Simulation summary

Calculations on trigonal NbPdS₃ (#162) with r2SCAN+rVV10 yield a crystal density of 5.46 g/cc, an energy above the convex hull of competing phases of 156 meV/atom, an E_coh of 4.87 eV atom⁻¹ and a DOS at the Fermi level of 0.62 per eV per atom. Calculations on tetragonal SrZnNiO₃ (#123) with r2SCAN+U yield a crystal density of 5.25 g/cc, an energy above the convex hull of competing phases of 317 meV/atom and a DOS at the Fermi level of 0.05 per eV per atom. Calculations on monoclinic SrMnN₂ (#14) with r2SCAN yield a crystal density of 4.81 g/cc, an energy above the convex hull of competing phases of 32 meV/atom, an E_coh of 4.46 eV atom⁻¹ and a DOS at the Fermi level of 0.12 per eV per atom. Calculations on monoclinic La₂NiTcO₆ (#14) with r2SCAN yield a crystal density of 7.10 g/cc, an energy above the convex hull of competing phases of -32 meV/atom and an E_coh of 6.25 eV atom⁻¹. Calculations on orthorhombic FeMoO₃ (#62) with r2SCAN+U yield a crystal density of 5.44 g/cc and an energy above the convex hull of competing phases of 25 meV/atom. With r2SCAN, we obtain for monoclinic Ge₂TaO₆ (#15) a crystal density of 7.19 g/cc, an energy above the convex hull of competing phases of 53 meV/atom and an E_coh of 5.85 eV atom⁻¹. Calculations on monoclinic SrScO (#10) with PBEsol yield a crystal density of 3.24 g/cc and a DOS at the Fermi level of 0.70 per eV per atom. With r2SCAN+U, we obtain for hexagonal CuFeSc₂O₅ (#194) a crystal density of 4.44 g/cc and an energy above the convex hull of competing phases of 24 meV/atom. Calculations on orthorhombic Cu₃PdSbSe₅ (#19) (spin polarization neglected) with r2SCAN+rVV10 yield a crystal density of 6.32 g/cc, an E_coh of 3.57 eV atom⁻¹ and a DOS at the Fermi level of 0.56 per eV per atom. Calculations on orthorhombic ordered In₀.₅Ga₁.₅O₃ (#33) with r2SCAN yield a crystal density of 6.27 g/cc, an energy above the convex hull of competing phases of 22 meV/atom and an E_coh of 4.80 eV atom⁻¹. With r2SCAN, we obtain for orthorhombic Y₃MgSn₂ (#62) a crystal density of 5.36 g/cc, an energy above the convex hull of competing phases of 92 meV/atom, an E_coh of 4.09 eV atom⁻¹ and a DOS at the Fermi level of 0.47 per eV per atom. Calculations on Sc2O3 (Immm) (no spin) with r2SCAN+U yield a crystal density of 3.65 g/cc. In the lab, Sc2O3 (body-centred cubic, Ia-3) shows a density of 3.864 g/cm³. Calculations on rhombohedral Ca₃Mg₂As₂S₂ (#160) with r2SCAN yield a crystal density of 2.94 g/cc and an E_coh of 3.92 eV atom⁻¹. With r2SCAN, we obtain for monoclinic Hf₂SiN₄ (#12) a crystal density of 9.01 g/cc, an energy above the convex hull of competing phases of 136 meV/atom and an E_coh of 6.76 eV atom⁻¹. With r2SCAN+rVV10, we obtain for rhombohedral InSnTe (#166) a crystal density of 5.58 g/cc, an energy above the convex hull of competing phases of 16 meV/atom and an E_coh of 3.15 eV atom⁻¹. Calculations on monoclinic Pd₃B₂ (#12) with r2SCAN yield a crystal density of 10.12 g/cc, an energy above the convex hull of competing phases of 138 meV/atom, an E_coh of 5.05 eV atom⁻¹ and a DOS at the Fermi level of 0.28 per eV per atom. Calculations on monoclinic Ni₂ZrS₄ (#10) with r2SCAN+rVV10 yield a crystal density of 4.64 g/cc, an energy above the convex hull of competing phases of 22 meV/atom and an E_coh of 5.05 eV atom⁻¹. With r2SCAN, we obtain for tetragonal NiBe₂ (#139) a crystal density of 5.01 g/cc, an E_coh of 4.40 eV atom⁻¹ and a DOS at the Fermi level of 0.293 per eV per atom. With r2SCAN+U+rVV10, we obtain for Rb4MnCl6 (R-3c) a crystal density of 3.03 g/cc and an energy above the convex hull of competing phases of -4 meV/atom. Calculations on triclinic ScAsS₃ (#2) (spin polarization neglected) with r2SCAN+rVV10 yield a crystal density of 3.11 g/cc and an E_coh of 4.38 eV atom⁻¹. Calculations on orthorhombic Zn₂WO₅ (#20) with r2SCAN yield a crystal density of 7.05 g/cc, an energy above the convex hull of competing phases of 75 meV/atom and an E_coh of 5.08 eV atom⁻¹. Calculations on hexagonal Pt₃Zn₅Sn₂ (#186) with r2SCAN yield a crystal density of 11.12 g/cc, an energy above the convex hull of competing phases of 102 meV/atom, an E_coh of 3.47 eV atom⁻¹ and a DOS at the Fermi level of 0.25 per eV per atom. Calculations on ZrSn2O6 (P-31m) with r2SCAN yield a crystal density of 6.41 g/cc, an energy above the convex hull of competing phases of 99 meV/atom and an E_coh of 5.64 eV atom⁻¹. With r2SCAN, we obtain for hexagonal Mn₃PtGa₂ (#187) a crystal density of 9.40 g/cc, an energy above the convex hull of competing phases of 62 meV/atom, an E_coh of 3.89 eV atom⁻¹ and a DOS at the Fermi level of 0.43 per eV per atom. With r2SCAN, we obtain for trigonal ReN (#164) a crystal density of 16.34 g/cc, an energy above the convex hull of competing phases of 177 meV/atom, an E_coh of 6.06 eV atom⁻¹ and a DOS at the Fermi level of 0.39 per eV per atom. With r2SCAN+rVV10, we obtain for rhombohedral PdGeAs₂ (#148) a crystal density of 7.29 g/cc, an energy above the convex hull of competing phases of 114 meV/atom, an E_coh of 3.81 eV atom⁻¹ and a DOS at the Fermi level of 0.61 per eV per atom. Calculations on orthorhombic Pr₃Lu₃CrSbTe (#58) with r2SCAN yield a crystal density of 7.63 g/cc, an energy above the convex hull of competing phases of 212 meV/atom and a DOS at the Fermi level of 0.66 per eV per atom. Calculations on rhombohedral MgGeBi₂ (#160) with r2SCAN+rVV10 yield a crystal density of 7.36 g/cc, an energy above the convex hull of competing phases of 121 meV/atom, an E_coh of 2.75 eV atom⁻¹ and a DOS at the Fermi level of 0.29 per eV per atom. With r2SCAN, we obtain for orthorhombic SrCu₂RhN₃ (#36) a crystal density of 5.85 g/cc, an energy above the convex hull of competing phases of 490 meV/atom, an E_coh of 4.00 eV atom⁻¹ and a DOS at the Fermi level of 0.15 per eV per atom. Calculations on trigonal CsCuGaAt₅ (#143) with r2SCAN+rVV10 yield a crystal density of 6.56 g/cc and an energy above the convex hull of competing phases of 51 meV/atom. With r2SCAN, we obtain for antiperovskite Co₃CuN a crystal density of 8.19 g/cc, an energy above the convex hull of competing phases of 51 meV/atom, an E_coh of 4.52 eV atom⁻¹ and a DOS at the Fermi level of 0.34 per eV per atom. Calculations on GeBPO5 (P21/c) (no spin) with r2SCAN+rVV10 yield a crystal density of 3.18 g/cc and an E_coh of 5.71 eV atom⁻¹.